First-principles data

When platinum substituting for iridium in FeIr3 in Pm-3m (16.7% Pt) is calculated with HSE (remark: doubtful), the electronic DOS in a window of about ±0.4 eV centered on the Fermi energy is 0.525 states/eV per atom and the largest local magnetic moment (spin contribution) is 3.678 μB.

When SeV2 in P4/nmm is calculated with r2SCAN+rVV10, the electronic DOS in a window of about ±0.4 eV centered on the Fermi energy is 0.747 states/eV per atom.

We ran rev-vdW-DF2 on antimony substituting for arsenic in AsPdY in P4/nmm (1 in 8) and found that its electronic DOS in a window of about ±0.4 eV centered on the Fermi energy is 0.166 states/eV per atom.

We ran rev-vdW-DF2 on gold substituting for platinum (site 2 of 3) in tetragonal AlPt3 in P4/mbm (1 in 24) and found that its electronic DOS in a window of about ±0.4 eV centered on the Fermi energy is 0.499 states/eV per atom.

We ran r²SCAN on Ca substituting for Mg in MgRhSb in F-43m (1 in 8) and found that its electronic DOS in a window of about ±0.4 eV centered on the Fermi energy is 0.579 states/eV per atom.

When BiTe3Y4 in Cmmm is calculated with WC, the electronic DOS in a window of about ±0.4 eV centered on the Fermi energy is 0.508 states/eV per atom.

When arsenic substituting for indium in L12 Ag3In (1 in 8) is calculated with PBEsol+SOC, the electronic DOS in a window of about ±0.4 eV centered on the Fermi energy is 0.330 states/eV per atom.

When tellurium substituting for arsenic in As2SbSe6 in C2/c (1 in 8) is calculated with LDA, the electronic DOS in a window of about ±0.4 eV centered on the Fermi energy is 0.282 states/eV per atom.

We ran r²SCAN on a neutral zinc vacancy in HfRh2Zn in P4/mmm (32-atom cell) and found that its electronic DOS in a window of about ±0.4 eV centered on the Fermi energy is 0.200 states/eV per atom.

When gold substituting for ruthenium (site 2 of 3) in La2Ru5Si4 in Fmmm (20% Au) is calculated with LDA, the electronic DOS in a window of about ±0.4 eV centered on the Fermi energy is 0.508 states/eV per atom.

We ran HSE on a neutral nitrogen interstitial defect in Ag3Au in I4/mmm (32-atom cell) (remark: doubtful) and found that its electronic DOS in a window of about ±0.4 eV centered on the Fermi energy is 0.268 states/eV per atom.

When Ni substituting for Co in a sheet of CoO2 (1 in 12) is calculated with GGA-PBEsol, the electronic DOS in a window of about ±0.4 eV centered on the Fermi energy is 0.737 states/eV per atom, the degree of spin polarisation around EF is -61.14 %, the net spin magnetisation per cell is 10.98 μB and the largest local magnetic moment (spin contribution) is 0.754 μB.

When neutral lanthanum on the calcium site in CaLa3Pt2 in Pmc21 (24-atom cell) is calculated with HISS, the electronic DOS in a window of about ±0.4 eV centered on the Fermi energy is 0.756 states/eV per atom.

When a neutral H interstitial in SrLa2Ag2Al7 in C2/m (36-atom cell) is calculated with HSE, the electronic DOS in a window of about ±0.4 eV centered on the Fermi energy is 0.342 states/eV per atom.

We ran MS2 on Ca2Ge4InLa2Sn in P2/m and found that its electronic DOS in a window of about ±0.4 eV centered on the Fermi energy is 0.382 states/eV per atom.

We ran HSE on silicon substituting for bismuth in BiInMg2 in P4/mmm (1 in 8) and found that its electronic DOS in a window of about ±0.4 eV centered on the Fermi energy is 0.330 states/eV per atom.

We ran r2SCAN+SOC on tungsten substituting for silicon in Si2Ta in P3112 (1 in 18) and found that its electronic DOS in a window of about ±0.4 eV centered on the Fermi energy is 0.310 states/eV per atom.

When Ge substituting for Si in Ti4Si2CN in P-3m1 (1 in 8) is calculated with LDA, the electronic DOS in a window of about ±0.4 eV centered on the Fermi energy is 0.427 states/eV per atom.

When a neutral N vacancy (next to 4 Hf and 2 Ti) in Hf2Ti2CN3 in P4/mmm (32-atom cell) is calculated with AM05, the electronic DOS in a window of about ±0.4 eV centered on the Fermi energy is 0.366 states/eV per atom.

When lautite (CuAsS) in Pnma is calculated with WC, the electronic DOS in a window of about ±0.4 eV centered on the Fermi energy is 0.082 states/eV per atom.

We ran LDA on W substituting for Sn in IrSn2 in Fm-3m (1 in 16) and found that its electronic DOS in a window of about ±0.4 eV centered on the Fermi energy is 0.392 states/eV per atom.

We ran GGA-PBEsol on GeV6W in Pm-3 and found that its electronic DOS in a window of about ±0.4 eV centered on the Fermi energy is 0.925 states/eV per atom.

When a neutral xenon interstitial defect in La5Pb3Se in P63/mcm (36-atom cell) is calculated with TASK, the electronic DOS in a window of about ±0.4 eV centered on the Fermi energy is 0.584 states/eV per atom.

We ran r2SCAN-L on aluminum substituting for lead in PbTe3 in P4/nmm (1 in 8) and found that its electronic DOS in a window of about ±0.4 eV centered on the Fermi energy is 0.481 states/eV per atom.

We ran vdW-DF3-opt1 on ordered PdSe1.5S0.5 in P-3m1 and found that its electronic DOS in a window of about ±0.4 eV centered on the Fermi energy is 0.391 states/eV per atom.

We ran HSE12s+SOC on LaAl2SnSi in Cmcm and found that its electronic DOS in a window of about ±0.4 eV centered on the Fermi energy is 0.533 states/eV per atom.

We ran rev-vdW-DF2 on a neutral In vacancy in Ca3Mg3In2 in P-62m (24-atom cell) and found that its electronic DOS in a window of about ±0.4 eV centered on the Fermi energy is 0.740 states/eV per atom.

When a neutral C interstitial in Mn6N in C2/m (28-atom cell) is calculated with SCAN, the electronic DOS in a window of about ±0.4 eV centered on the Fermi energy is 1.101 states/eV per atom.

We ran r2SCAN+rVV10 on a neutral Li-on-Co antisite in LiCo2O4 in Fd-3m (28-atom cell) and found that its electronic DOS in a window of about ±0.4 eV centered on the Fermi energy is 0.274 states/eV per atom, its degree of spin polarisation around EF is -80.40 %, its net spin magnetisation per cell is 5.999 μB and its largest local magnetic moment (spin contribution) is 0.789 μB.

When copper substituting for germanium in A15 Cr3Ge (1 in 8) is calculated with HSE, the electronic DOS in a window of about ±0.4 eV centered on the Fermi energy is 0.539 states/eV per atom.

We ran GGA-PBEsol on Ca substituting for Mg in Ba2MgBiO6 in Fm-3m (1 in 4) and found that its electronic DOS in a window of about ±0.4 eV centered on the Fermi energy is 0.717 states/eV per atom.

We ran MS-PBEl on sulfur substituting for tellurium (next to 4 Ba and 2 La) in BaLaTe2 in P4/mmm (1 in 16) and found that its electronic DOS in a window of about ±0.4 eV centered on the Fermi energy is 0.487 states/eV per atom.